Simulation summary

| compound | space group | theory | intraband plasma frequency [eV] |
|---|---|---|---|
| Ba2Pd | P-3m1 | r²SCAN, from the optical spectrum | 2.38 |